DFT results

In₃NSb₂ (Cm)
functional: DFT-PBEsol
theoretical density: 7.128 g/cm3
mean NN distance: 2.408 Å
unit-cell edge length b: 5.687 Å
lattice parameter c: 8.032 Å
⟨d⟩ from the N site to its 6 NNs: 2.633 Å

Nb₂AlMo (Fm3̄m)
functional: DFT-PBEsol
theoretical density: 7.810 g/cm3
mean NN distance: 2.773 Å
lattice parameter a: 6.403 Å
⟨d⟩ from the Al site to its 8 NNs: 2.773 Å

anatase-type ZrO2 (I41/amd)
functional: DFT-HSE06
theoretical density: 4.792 g/cm3
mean NN distance: 2.068 Å
lattice parameter a: 4.000 Å
lattice parameter c: 10.67 Å
⟨d⟩ from the Zr site to its 6 NNs: 2.093 Å
measured: ZrO2 (phase not stated): density = 5.82 g/cm³ (300 K)

nickel monogermanide (NiGe) (P6₃/mmc)
functional: DFT-r2SCAN
theoretical density: 7.930 g/cm3
mean NN distance: 2.414 Å
lattice parameter a: 3.609 Å
lattice parameter c: 4.875 Å
shortest interatomic distance involving Ni: 2.414 Å

Zr₃Ta₃In₂ (I4mm)
functional: DFT-r2SCAN
theoretical density: 10.54 g/cm3
mean NN distance: 2.937 Å
lattice parameter a: 4.967 Å
lattice parameter c: 13.36 Å
⟨d⟩ from the Zr site to its 9 NNs: 3.022 Å

AlB4P4Sb (Imm2)
functional: DFT-r2SCAN
theoretical density: 3.624 g/cm3
mean NN distance: 2.066 Å
lattice parameter a: 3.410 Å
unit-cell edge length b: 3.415 Å
lattice parameter c: 24.86 Å
⟨d⟩ from the Al site to its 4 NNs: 2.299 Å

BaY₂N₂ (I4/mmm)
functional: DFT-r2SCAN
theoretical density: 5.035 g/cm3
mean NN distance: 2.570 Å
lattice parameter a: 4.438 Å
lattice parameter c: 11.49 Å
⟨d⟩ from the N site to its 4 NNs: 2.323 Å

Li₃CuF₆ (R3)
functional: DFT-r2SCAN
theoretical density: 3.491 g/cm3
mean NN distance: 1.907 Å
lattice parameter a: 4.926 Å
lattice parameter c: 13.47 Å
⟨d⟩ from the Cu site to its 6 NNs: 1.896 Å